Simulation summary

Within r2SCAN meta-GGA, a V_Se⁰ center (site 1 of 2) in rhombohedral Pd3NiSe6 (palladium nickel selenide) (R3) (30 atoms/cell) is found to have a DOS near E_F (about ±0.4 eV) of 0.536 states/eV per atom. Within r2SCAN+D3(BJ), a sheet of rhombohedral Hf3S2SeTe3 (R3) (2 ML) is found to have an ionization potential of 4.85 eV. Within DFT (PBEsol), a Te_Se center (3-fold site) in hexagonal Na2TaVSe4 (sodium tantalum vanadium selenide) (P-6m2) (1 in every 16 substituted) is found to have a net spin magnetization integrated over the cell of 0.000 Bohr magnetons and a maximum spin magnetic moment on a single atom of 0.381 Bohr magnetons. Within MACE-MPA-0+D3(BJ) (machine-learned potential), RbKTlFeO4 (I-4) (remark: not the ground state) is found to have a ΔH_mix relative to K2TlFeO4 (I-4) and Rb2TlFeO4 (I-4) of 6.968 meV per atom. Within DFT (PBEsol), a (110) film of NbCu2 intermetallic (thickness ≈ 10 Å, indexed as {100} in the underlying cubic cell, Co substituted for the outermost Cu) is found to have a WF of 4.49 eV. monoclinic In4Pb3GeTe4 (Pm) was studied in DFT-LDA (remark: doubtful: it includes the strain energy of another functional's geometry), where its ΔH_mix relative to InGeTe (R-3m) and InPbTe (R-3m) equals 2.746 meV per atom. The (001) facet of tetragonal Mo4AlS8 (molybdenum aluminum sulfide) (I-4m2) (9.7 Å thick layer) was studied in DFT-LDA (remark: doubtful: it includes the strain energy of another functional's geometry), where its surface energy γ equals 0.70 J m⁻². triclinic CaMnP2O7 (P-1) was studied in HSE06 hybrid DFT, where its theoretical maximum gap around the Fermi energy equals 5.408 eV, its theoretical energy of the lowest unoccupied state relative to the highest occupied state equals 5.408 eV and its maximum spin magnetic moment on a single atom equals 4.480 Bohr magnetons. Within HSE06 hybrid DFT, CaSiO3-walstromite is found to have a theoretical maximum gap around the Fermi energy of 6.595 eV and a theoretical energy of the lowest unoccupied state relative to the highest occupied state of 6.595 eV. The (100) facet of tetragonal V7Co intermetallic (I4/mmm) (10.3 Å thick layer) was studied in DFT (PBEsol), where its DOS near E_F (about ±0.2 eV) equals 1.069 states/eV per atom. Within PET-OMAD-S (machine-learned potential), the (100) surface of Hf5TiN5 (C2/m) (14.1 Å film) is found to have a surface energy γ of 2.87 J m⁻². A V_Se⁰ center (site 3 of 3) in orthorhombic Pb3SnSe4 (lead tin selenide) (Pmn2_1) (vs. pure elements, 32 atoms/cell) was studied in DFT (PBEsol), where its E_f equals 2.20 eV.